[PET-MAD-S 1.6 (machine-learned potential)] orthorhombic F₅KMg₂ in No. 71: volume = 11.5 Å³ per atom
[HSE06] rhombohedral CaCl₆Si in No. 148: energy of formation = -1.54 eV per atom
[r2SCAN+D3(BJ)] monoclinic HfSbTe₄ in No. 10: volume = 32.1 Å³ per atom
[PBE+U] trigonal Eu₃N₄O₉Si₆ in No. 143: lattice constant a = 7.167 Å, lattice constant c = 6.692 Å
[PET-OMat-S (machine-learned potential)] cubic GaNb₆Pd in No. 200 (remark: without LO-TO splitting): top optical phonon = 247 cm⁻¹
[r2SCAN+rVV10] hexagonal aluminum diboride in No. 191, uniaxial strain ∥ [11-20]: +1%: density of states within about 0.2 eV of the Fermi level = 0.116 states/eV per atom, energy relative to the unstrained cell = 1.607 meV/atom, uniaxial stress, positive in tension = 5.888 GPa
[HISS] rhombohedral BiFeO3 in R3c, -1% biaxial strain in the (11-20) plane: calculated smallest direct gap = 4.192 eV, largest spin moment on one atom = 4.141 μB [measured: unstrained BiFeO3 (perovskite, R3c): ordered moment 3.7 μB (for Fe, neutron diffraction)]
[r2SCAN] tetragonal AlInIr₂Mg₂Ti₂ in No. 115, under biaxial strain of +1% in the (001) plane, other dimensions fixed: onset of strong absorption (10 per μm) = 1.475 eV, reflectance at 589 nm = 58.81 %, refractive index at 589 nm = 5.337, extinction coefficient at 589 nm = 3.417, refractive index at 193 nm = 1.768, extinction coefficient at 193 nm = 2.162